| Formula | Space group | Theory | Electron mass m* in the basal (ab) plane [mₑ] | Electron effective mass along c [mₑ] |
|---|---|---|---|---|
| Na6CoS4 | P63mc | DFT-r2SCAN | 5.5 | 7.8 |